Computed values

HSE gives the (Na<sub>Zn</sub>–V<sub>O</sub>) defect complex in zincite (ZnO) (spin magnetic moments of 1 and 0 μB in charge states 0 and -1, respectively) (remark: one charge is never the lowest (negative U); such barriers missed their lab check, and real ones can be far lower) a classical capture barrier from the configuration-coordinate curves (electron capture at charge 0) of 0.07 eV, a Marcus capture barrier (electron capture at charge 0) of 0.06 eV, a classical capture barrier from the configuration-coordinate curves (hole capture at charge -1) of 0.29 eV and a Marcus capture barrier (hole capture at charge -1) of 0.20 eV. DD-PBE0 on HSE06 geometries gives the Cu<sub>Ga</sub> defect in cubic GaP (charge 0, spin 1, about C3v symmetry, nucleus: P with 1 Cu at 2.27 Å and 3 Ga at 2.34 Å, 2.27 Å from the atom with the most spin) (remark: sensitive to the k-mesh; rough, as it's sensitive to the k-mesh; the isotropic part lacks core polarization) an isotropic ³¹P hyperfine coupling a of -6.62 MHz and an axial ³¹P hyperfine coupling b (A∥ = a + 2b) of -5.00 MHz.